Computed values

We ran RPBE+D3 on Bi4Sb4Te5Se7 in P2/m (remark: doubtful: it includes the strain energy of another functional's geometry) and found that its ΔH_f is -0.27 eV/atom. We ran DFT-PBEsol on neutral O at an interstitial site in zinc-blende ZnS (32-atom supercell, elemental reference states) and found that its defect formation energy is 0.21 eV. We ran HSE06@PBE on a (10-10) slab of ordered Ge0.75Si0.25 in P63mc (H-terminated 13.6 Å slab) and found that its computed electronic band gap is 1.32 eV. When Pt2Ti2GeSi in Pmn21 is calculated with DFT (r2SCAN) (remark: doubtful: the average over energy may be far from the value at the Fermi level itself, and can even change the other way), the electronic density of states near the Fermi level (within about 0.4 eV) is 0.388 states/eV per atom. We ran DFT-PBE on a (010) slab of ordered Zr0.25Ti0.75N in C2/m (4.6 Å thick layer) and found that its mean nearest-neighbour distance is 2.050 angstrom, its film thickness (nucleus to nucleus) is 3.009 angstrom and its closest atom–atom distance is 2.000 angstrom. We ran SevenNet-l3i5 (machine-learned potential) on N substituting for O (next to 2 Nb) in NbTaO5 in P2/m (on 1 of 20 sublattice sites) and found that its substitution energy E_sub is 4.16 eV. We ran PW91 on N substituting for O (site 2 of 5) in WHfO5 in Pm (doped with 20% nitrogen) (remark: doubtful) and found that its electronic density of states near the Fermi level (within about 0.4 eV) is 0.565 states/eV per atom. When a sheet of Mo2SeS2Te is calculated with PET-MAD-S 1.6 (machine-learned potential), the mixing enthalpy ΔH_mix with respect to Mo2S3Te and Mo2Se3Te in the same 2D structure is -4.830 meV per atom. When the (111) surface of L12 Fe3Pt in Pm-3m (10.6 Å film) is calculated with DFT-PBEsol, the E_surf is 2.26 J/m². We ran DFT (r2SCAN) on a (010) slab of CuNbZrLi in Pmm2 (15.2 Å thick layer) and found that its electron work function is 3.93 eV. We ran PW91 on Bi substituting for S (site 2 of 2) in Mg3S2Se in P3m1 (on 1 of 8 sublattice sites) (remark: doubtful: the moment doesn't fit the electron count, so bands are partly filled on this k-mesh) and found that its computed largest gap near E_F is 1.158 eV and its computed occupied-unoccupied gap is 0.000 eV. We ran PET-OMAD-S (machine-learned potential) on a (11-20) slab of Zn2Mg2S3Se in P3m1 (9.8 Å thick layer) and found that its E_surf is 0.49 J/m².